Simulation summary

HSE06 hybrid DFT run on RbLi2F3 in I4/mmm, (100) surface, 3.8 Å film finished: electron affinity = 0.9 eV
HSE06 hybrid DFT run on Cd2Zn3S3Se2 in R3m, (11-20) surface, 6.0 Å film finished: electron affinity = 3.6 eV
r2SCAN+D3(BJ) run on BiSbS3 in C2/m, two-dimensional crystal, 1 ML finished: electron affinity = 4.7 eV
r2SCAN meta-GGA run on Ag3PTe4 in Pmn2_1, (100) face, 4.3-Å-thick slab finished: electron affinity = 4.2 eV
HSE12s+SOC run on Ca2HgBr6 in C2/m, sheet, 2 layers finished: electron affinity = 4.6 eV
r2SCAN meta-GGA run on Ga5P2Sb3 in R3m, (11-20) surface, 4.1 Å film finished: electron affinity = 3.7 eV
r2SCAN meta-GGA run on ScGaN2 in Cm, (010) face, 8.4-Å-thick slab finished: electron affinity = 2.3 eV
HSE12s run on Cs2KI3 in P-3m1, (11-20) face, 5.2-Å-thick slab finished: electron affinity = 1.5 eV
MS2 run on Mg2SnSiAs4 in I-4, (100) face, 15.0-Å-thick slab finished: electron affinity = 3.7 eV
HISS run on MgIn2Po4 in I-42m, (101) face, 5.7-Å-thick slab finished: electron affinity = 4.3 eV
rev-vdW-DF2 run on SrAgTaS4 in P2_1/m, (001) face, 7.7-Å-thick slab finished: electron affinity = 3.6 eV
r2SCAN+rVV10 run on Sr2IrNiO6 in I4/m, (100) surface, 10.9 Å film finished: electron affinity = 4.9 eV